{"compound": "SiF4/α-cristobalite SiO2(101) with 4.9 Si–CH3 nm⁻²", "system": "coverage 0.61 per nm², intact", "method": "r2SCAN+rVV10", "E_def,surf [eV]": 0.01, "molecular deformation energy on adsorption [eV]": 0.00, "interaction term of the adsorption energy, with adsorbate and surface in their deformed geometries [eV]": -0.26, "non-local van der Waals contribution to the adsorption energy [eV]": -0.18, "adsorption ΔZPE [eV]": 0.01, "highest adsorbate harmonic frequency [cm-1]": 1023}
{"compound": "Si(nPr)Cl3 adsorbed on Si(100)-(2×1), with one OH and one H on each dimer, and every OH on the same side of the row", "system": "coverage 0.85 per nm², intact", "method": "r2SCAN+rVV10", "E_def,surf [eV]": 0.02, "molecular deformation energy on adsorption [eV]": 0.00, "interaction term of the adsorption energy, with adsorbate and surface in their deformed geometries [eV]": -0.52, "non-local van der Waals contribution to the adsorption energy [eV]": -0.33}
{"compound": "SiMe3(OH) adsorbed on fluorinated monoclinic HfO2(-111), with 18.3 F per nm²", "system": "coverage 0.76 per nm², intact", "method": "r2SCAN+rVV10", "remark": "the surface is metastable, as it has a lower form; a bond of the surface opens", "E_def,surf [eV]": 0.79, "molecular deformation energy on adsorption [eV]": 0.22, "interaction term of the adsorption energy, with adsorbate and surface in their deformed geometries [eV]": -2.53, "non-local van der Waals contribution to the adsorption energy [eV]": -0.42}